Compound & Case & Method & Remark & TS Al···H distance (bond cleavage) [Å] & Imaginary frequency of the transition state (magnitude, rigid slab) [1/cm] & Bader charge on the adsorbate in the transition state (net) [e] & Zero-point energy correction to the forward activation energy [eV] \\
\hline
AlH(CH$_{3}$)$_{2}$Cl* → Al(CH$_{3}$)$_{2}$Cl* + H* step on a η2-CuAl(001) slab with Al/Cu termination, Miller indices referred to axes b < c < a & - & rev-vdW-DF2 & - & 2.87 & 40 & -0.95 & -0.03 \\
reaction AlH3(N(CH3)3)* → AlH2(N(CH3)3)* + H* on Mo(110) precovered with 2.3 acac per nm² & 1.75 nm² cell, acac: acetylacetonate & rev-vdW-DF2 & the layer has a lower arrangement that the search missed & 2.27 & 526 & 0.04 & -0.07 \\